Computed values

* ZnO(000-1) with a TiSi<sub>2</sub> overlayer: r²SCAN specific interfacial energy -1.21 J/m2
* Si/SiGe (Ge content 53.125%), coherently strained to (001)-oriented Si<sub>0.90625</sub>Ge<sub>0.09375</sub>: HSE06 + SOC electron barrier from Si into Si<sub>0.46875</sub>Ge<sub>0.53125</sub> 0.244 eV, hole barrier from Si into Si<sub>0.46875</sub>Ge<sub>0.53125</sub> -0.508 eV, calculated band gap of Si 1.067 eV, calculated band gap of Si<sub>0.46875</sub>Ge<sub>0.53125</sub> 0.803 eV
* film of orthorhombic Rh<sub>2</sub>O<sub>3</sub>(001) on cubic ZrO<sub>2</sub>(110): r2SCAN+rVV10 work of separation W<sub>sep</sub> 1.75 J/m2, shortest film–substrate distance 1.96 angstrom, dipole potential step across the interface 1.53 eV
* film of Zn<sub>3</sub>W on Al<sub>2</sub>O<sub>3</sub>: r²SCAN (remark: a learned potential made the glass; this method failed a lab check: effective work function on HfO₂) metal gate effective work function 3.911 eV
* hexagonal Ta<sub>4</sub>AlC<sub>3</sub>(0001)/monoclinic La<sub>2</sub>SiO<sub>5</sub>(010) contact: r2SCAN+rVV10 with HSE06 band edges (remark: this method failed a lab check: a barrier's change between two metals on one substrate) φ<sub>Bn</sub> 2.24 eV, φ<sub>Bp</sub> 4.00 eV
* film of orthorhombic AlInN<sub>2</sub>(100) [wurtzite (11-20)] on tetragonal Sr<sub>2</sub>TiO<sub>4</sub>(001): r2SCAN+rVV10 work of separation W<sub>sep</sub> 2.35 J/m2, shortest film–substrate distance 1.94 angstrom, dipole potential step across the interface 4.51 eV
* film of Cd<sub>3</sub>Hf on Al<sub>2</sub>O<sub>3</sub>: r²SCAN (remark: a learned potential made the glass) Φ<sub>m</sub>,vac (separated metal slab) 3.720 eV, unrelaxed interfacial separation energy per unit area 1.030 J/m2
* film of B1 CdO(100) on orthorhombic Li<sub>2</sub>PdO<sub>2</sub>(001): r2SCAN+rVV10 work of separation W<sub>sep</sub> 1.04 J/m2, shortest film–substrate distance 1.93 angstrom, dipole potential step across the interface 0.43 eV
* AlP(110) with a Ru overlayer: r²SCAN specific interfacial energy 1.17 J/m2
* c-BN(110) with a La<sub>3</sub>In overlayer: r²SCAN specific interfacial energy 2.58 J/m2
* CsCl-type TbMg(110)/cubic LaAlO<sub>3</sub>(110) contact: r2SCAN+rVV10 with HSE06 band edges (remark: this method failed a lab check: a barrier's change between two metals on one substrate; 4f levels left out) φ<sub>Bn</sub> 0.39 eV, φ<sub>Bp</sub> 4.48 eV
* tetragonal ZnSnP<sub>2</sub>(110)/tetragonal InGaP<sub>2</sub>(100) [zincblende (110)]: HSE (remark: not checked against measurements) hole barrier from ZnSnP<sub>2</sub> into InGaP<sub>2</sub> 0.04 eV, electron barrier from InGaP<sub>2</sub> into ZnSnP<sub>2</sub> -0.03 eV
* P42/mnm RuO2(110) on Pnma Rb2ZnCl4(010): r2SCAN+rVV10 with HSE06 band edges (remark: this method failed a lab check: a barrier's change between two metals on one substrate) φ<sub>Bn</sub> 3.20 eV, φ<sub>Bp</sub> 2.77 eV
* Im-3m W(110) on Fd-3m Ge(110): r2SCAN+rVV10 shortest film–substrate distance 2.47 angstrom, dipole potential step across the interface 0.19 eV
* film of α-SrTa<sub>2</sub>O<sub>6</sub>(100) on cubic GaN(110): r2SCAN+rVV10 work of separation W<sub>sep</sub> 1.42 J/m2, shortest film–substrate distance 1.86 angstrom, dipole potential step across the interface -0.80 eV
* amorphous SiO2/largely crystalline HfO2 with an oxide layer of 75% Ce and 25% Sc: r2SCAN with HSE06's opening (remark: a learned potential made the glass) calculated slab band gap 2.697 eV